DFT-r2SCAN run on tetragonal USbS in P4/nmm finished: density of states within about 0.2 eV of the Fermi energy = 0.777 states/eV per atom, spin polarization around the Fermi energy = 63.72 %, largest single-site spin moment (m_max) = 2.597 μB
DFT-PBEsol run on Hf2Pt3Pd in P4mm, (110) surface, 4.8 Å film (remark: doubtful) finished: density of states within about 0.2 eV of the Fermi energy = 0.559 states/eV per atom
DFT-PBEsol run on YHf₂N₃, film, in (112̄0) orientation,, ca. 10 Å thick, in the ordered crystal's own setting, outermost Y sites occupied by Sc finished: density of states within about 0.2 eV of the Fermi energy = 0.478 states/eV per atom
DFT-HSE06 run on orthorhombic Ti₃W in Cmcm, (001) facet, 4.4-Å-thick slab finished: density of states within about 0.2 eV of the Fermi energy = 1.011 states/eV per atom
r2SCAN+rVV10 run on RuSn4 in Ccce, (010) surface, 11.8 Å film finished: density of states within about 0.2 eV of the Fermi energy = 0.669 states/eV per atom
r2SCAN+D3(BJ) run on tetragonal YZr₂N₃ in I4/mmm, (001) facet, 13.9-Å-thick slab finished: density of states within about 0.2 eV of the Fermi energy = 0.252 states/eV per atom
DFT-r2SCAN run on tetragonal PdAg₄Zn₅ in P4/mmm, (101) facet, 9.1-Å-thick slab finished: density of states within about 0.2 eV of the Fermi energy = 0.303 states/eV per atom
DFT-HSE06 run on orthorhombic Sr₃AgIn in Cmcm, (001) facet, 8.5-Å-thick slab finished: density of states within about 0.2 eV of the Fermi energy = 0.733 states/eV per atom
DFT-HSE06 run on Ta4PtNi in P4/mcc, (101) surface, 7.8 Å film finished: density of states within about 0.2 eV of the Fermi energy = 0.642 states/eV per atom
MS-B86bl run on Mg₄PdAl, film, in (100) orientation,, ~10 Å thick (remark: doubtful) finished: density of states within about 0.2 eV of the Fermi energy = 0.442 states/eV per atom
r2SCAN+SOC run on orthorhombic Mg₂La₃Pt₂AuIn in Amm2, (010) facet, 13.2-Å-thick slab finished: density of states within about 0.2 eV of the Fermi energy = 0.764 states/eV per atom
DFT-HSE06 run on Cu₄Al, film, in (110) orientation,, around 12 Å thick, {210} surface in the parent cubic setting finished: density of states within about 0.2 eV of the Fermi energy = 0.242 states/eV per atom